First-principles data

We ran MACE-MPA-0 (machine-learned potential) on RbScHgBr6 (P312) and found that its c44 is 3.13 GPa, its ν_H is 0.333, its polycrystalline longitudinal sound velocity is 1.985 km s⁻¹, its polycrystalline shear wave velocity is 0.994 km s⁻¹ and its Debye temperature (elastic) is 97.71 K.
We ran MACE-MPA-0 (machine-learned potential) on orthorhombic Cd1 Li2 Se2 Sn1 Te2 (Fmm2) and found that its formation energy per atom is -0.69 eV per atom.
We ran r²SCAN on monoclinic Co2 La2 Ni1 Rh1 (C2/m) (remark: doubtful: it relaxed to a cell whose proportions differ from the given one's by over 8%) and found that its mean atomic volume is 17.3 Å^3/atom.
We ran r²SCAN on rhombohedral Cs2 F6 Rb1 Sb1 (R3) and found that its frequency of the highest optical mode at Γ in the computed cell is 460.3 1/cm and its mixing enthalpy with respect to R3 Rb3SbF6 and R3 Cs3SbF6 is -4.891 meV per atom.